Computed values

crystal	space group	system	functional	VBM depth below vacuum [eV]
Li$_{2}$In$_{4}$GaAlSb$_{4}$Te$_{4}$	P-42m	(001) face	r²SCAN+rVV10	4.3
RbLuO2	P63/mmc	(0001) surface	r2SCAN	1.1
Al$_{5}$C$_{3}$N	P6$_{3}$mc	(10-10) face	r2SCAN	4.1
Ni$_{3}$Ta$_{7}$O$_{20}$	Cmmm	(100) face	r2SCAN	5.1
Hf$_{2}$TiO$_{6}$	P2$_{1}$/c	(31-1) face	r²SCAN+U	7.1
tetragonal barium titanium nitride (BaTiN₂)	P4/nmm	(001) slab	r2SCAN	1.8
Ca$_{7}$Cd$_{4}$Sb$_{4}$Te$_{5}$	P-3m1	(01-15) face	r²SCAN+rVV10	4.0
CdGa$_{2}$SiAs$_{4}$	I-42m	(102) face	r²SCAN+rVV10	5.2